First-principles data

Within transition-state theory on ωB97M-V//r2SCAN+rVV10, the ligand transfer O* + SOCl2 → O-SOCl* + Cl*, which hands Cl to a top Hf atom (originally bonded to 6 O) on clean (1̄11) facet of m-HfO₂ (1.31 nm² cell) (remark: not checked against measurements; a higher saddle may lie on the way; the ligand ends on another atom; the saddle covers only a later part of the step) is found to have a log10 of the rate constant of crossing the barrier in s⁻¹ (from the adsorbed state, 150 °C) of 11.2, a log10 of the rate constant of crossing the barrier in s⁻¹ (from the adsorbed state, 250 °C) of 11.4 and a log10 of the rate constant of crossing the barrier in s⁻¹ (from the adsorbed state, 350 °C) of 11.6.
Within transition-state theory on rev-vdW-DF2//r2SCAN+rVV10, the reaction SiH3* → SiH2* + H* (decomposition of an adsorbed fragment; the group's H moves to a surface Si atom that is two bonds from its site) at two neighbouring atoms of a step's edge (Si-SiH3 and bare Si) on 4H-SiC(0001̄) with bilayer-height steps and H termination away from the reaction site (2.62 nm² cell) (remark: r2SCAN+rVV10 missed its lab check on barriers) is found to have a log10 of the rate constant of crossing the barrier in s⁻¹ (1100 °C) of 11.4, a log10 of the rate constant of crossing the barrier in s⁻¹ (1350 °C) of 11.6 and a log10 of the rate constant of crossing the barrier in s⁻¹ (1600 °C) of 11.8.
Within transition-state theory on r2SCAN+rVV10, the reaction PH* → P* + H* (decomposition of an adsorbed fragment; the group's H moves to a surface Ge atom that is two bonds from its site) bridging the two atoms of one dimer (Ge and Ge) on otherwise clean silicon (001)-(2×1) surface whose top atomic layer is germanium (2.36 nm² cell) (remark: this method missed its lab check on barriers) is found to have a log10 of the rate constant of crossing the barrier in s⁻¹ (400 °C) of 2.9, a log10 of the rate constant of crossing the barrier in s⁻¹ (600 °C) of 5.2, a log10 of the rate constant of crossing the barrier in s⁻¹ (800 °C) of 6.6 and a log10 of the rate constant of crossing the barrier in s⁻¹ (1000 °C) of 7.6.
Within transition-state theory on ωB97M-V//r2SCAN+rVV10, the etch step *Zn + *OH + HF(g) → *Zn-F + H2O(g) (HF turning OH into H2O) on hydroxylated wurtzite ZnO(0001), with 5.6 bridging OH per nm² (1.08 nm² cell) (remark: not checked against measurements; a higher saddle may lie on the way; the polar slab has an unscreened field; the products lie above the transition state; the saddle covers only a later part of the step) is found to have a log10 of the rate constant of crossing the barrier in s⁻¹ (from the start of the path, 25 °C) of 10.4, a log10 of the rate constant of crossing the barrier in s⁻¹ (from the start of the path, 250 °C) of 11.5 and a log10 of the rate constant of crossing the barrier in s⁻¹ (from the start of the path, 600 °C) of 12.1.
The reaction O-Hf(MeCp)2(OMe)* → O-HfH(MeCp)2* + H2C=O (β-hydride elimination; following O-H* + Hf(MeCp)2Me(OMe) → O-Hf(MeCp)2(OMe)* + CH4; the grafted Hf is bonded to one O of the surface) on α-cristobalite SiO2(101) with 4.9 single silanols per nm² (1.63 nm² cell) was studied in transition-state theory on ωB97M-V//r2SCAN+rVV10 (remark: not checked against measurements; a lower path may exist), where its log10 of the rate constant of crossing the barrier in s⁻¹ (100 °C) equals -22.6, its log10 of the rate constant of crossing the barrier in s⁻¹ (200 °C) equals -15.1, its log10 of the rate constant of crossing the barrier in s⁻¹ (300 °C) equals -10.2 and its log10 of the rate constant of crossing the barrier in s⁻¹ (400 °C) equals -6.8.
The reaction SiH2* → SiH* + H* (decomposition of an adsorbed fragment; the group's H moves to a surface Ge atom that is two bonds from its site) bridging the two atoms of one dimer (Ge and Ge) on otherwise clean Ge(001)-2×1, strained by −1.5% in its plane (2.48 nm² cell) was studied in transition-state theory on RPBE//r2SCAN+rVV10 (remark: r2SCAN+rVV10 missed its lab check on barriers), where its log10 of the rate constant of crossing the barrier in s⁻¹ (300 °C) equals 2.5, its log10 of the rate constant of crossing the barrier in s⁻¹ (400 °C) equals 4.0 and its log10 of the rate constant of crossing the barrier in s⁻¹ (500 °C) equals 5.2.
Within transition-state theory on r2SCAN+rVV10, the reaction O-H* + GaEt3 → O-GaEt2* + C2H6 (first ligand exchange) on hydroxylated β-Ga₂O₃(010) with 5.8 terminal and 5.8 bridging OH/nm² (1.37 nm² cell) (remark: this method missed its lab check on barriers; a lower path may exist) is found to have a log10 of the rate constant of crossing the barrier in s⁻¹ (from the adsorbed state, 100 °C) of 3.5, a log10 of the rate constant of crossing the barrier in s⁻¹ (from the adsorbed state, 200 °C) of 5.4, a log10 of the rate constant of crossing the barrier in s⁻¹ (from the adsorbed state, 300 °C) of 6.6 and a log10 of the rate constant of crossing the barrier in s⁻¹ (from the adsorbed state, 400 °C) of 7.5.
The reaction N-AlEt2* + H → N-AlEt* + C2H6 (ligand's removal by a hydrogen atom; following N-H* + AlEt3 → N-AlEt2* + C2H6; the grafted Al is bonded to one N and one NH2 of the surface) on AlN(10-10), with one NH2 on each top Al and one H on each top N (0.93 nm² cell) was studied in transition-state theory on rev-vdW-DF2//r2SCAN+rVV10 (remark: not checked against measurements), where its log10 of the rate constant of crossing the barrier in s⁻¹ (from the adsorbed state, 300 °C) equals 7.6 and its log10 of the rate constant of crossing the barrier in s⁻¹ (from the adsorbed state, 400 °C) equals 8.3.
The reaction SiCl2(g) + H* → SiHCl2* (insertion in a surface bond) at a surface Si atom that is rebonded to a step on H-covered Si(001)-2×1 with rebonded SB steps (4.73 nm² cell) was studied in transition-state theory on ωB97M-V//r2SCAN+rVV10 (remark: not checked against measurements), where its log10 of the rate constant of crossing the barrier in s⁻¹ (from the adsorbed state, 800 °C) equals 7.8 and its log10 of the rate constant of crossing the barrier in s⁻¹ (from the adsorbed state, 1000 °C) equals 8.5.
The reaction Sn (adatom) + Ga (top layer) → Sn (top layer) + Ga (adatom) (an adatom's exchange into the top layer) on clean GaSb(110) surface (1.58 nm² cell) was studied in transition-state theory on HSE06-D3(BJ)//r2SCAN+rVV10 (remark: not checked against measurements), where its log10 of the rate constant of crossing the barrier in s⁻¹ (400 °C) equals 5.4, its log10 of the rate constant of crossing the barrier in s⁻¹ (550 °C) equals 6.7 and its log10 of the rate constant of crossing the barrier in s⁻¹ (700 °C) equals 7.7.
Within transition-state theory on HSE06-D3(BJ)//r2SCAN+rVV10 with a ωB97M-V cluster correction, the reaction N-H* + SiH3(NiPr2) → N-SiH2(NiPr2)* + H2 (first ligand exchange) on β-Si3N4(0001) with 6.0 NH2 and 6.0 NH per nm² (1.50 nm² cell) (remark: r2SCAN+rVV10 missed its lab check on barriers; a higher saddle may lie on the way) is found to have a log10 of the rate constant of crossing the barrier in s⁻¹ (from the adsorbed state, 100 °C) of -7.7, a log10 of the rate constant of crossing the barrier in s⁻¹ (from the adsorbed state, 200 °C) of -3.5, a log10 of the rate constant of crossing the barrier in s⁻¹ (from the adsorbed state, 300 °C) of -0.8 and a log10 of the rate constant of crossing the barrier in s⁻¹ (from the adsorbed state, 400 °C) of 1.1.
The reaction OMe* → O* + CH3* (ligand's decomposition on a metal; following MeOH → OMe* + H) on bare Mo(110) facet (1.12 nm² cell) was studied in transition-state theory on RPBE//r2SCAN+rVV10 (remark: a structure isn't fully relaxed), where its log10 of the rate constant of crossing the barrier in s⁻¹ (100 °C) equals -1.1, its log10 of the rate constant of crossing the barrier in s⁻¹ (200 °C) equals 1.9, its log10 of the rate constant of crossing the barrier in s⁻¹ (300 °C) equals 4.0 and its log10 of the rate constant of crossing the barrier in s⁻¹ (400 °C) equals 5.4.
The reaction H* + H* → H2(g) (recombinative desorption) at neighbouring atoms of two dimers in one row (Si-H and Si-H) on otherwise pristine Si(001)-2×1 surface except for one Sb atom located just underneath the site (2.36 nm² cell) was studied in transition-state theory on HSE06-D3(BJ)//r2SCAN+rVV10 (remark: r2SCAN+rVV10 missed its lab check on barriers; its electronic state is in doubt), where its log10 of the rate constant of crossing the barrier in s⁻¹ (400 °C) equals -1.9, its log10 of the rate constant of crossing the barrier in s⁻¹ (600 °C) equals 1.8, its log10 of the rate constant of crossing the barrier in s⁻¹ (800 °C) equals 4.1 and its log10 of the rate constant of crossing the barrier in s⁻¹ (1000 °C) equals 5.7.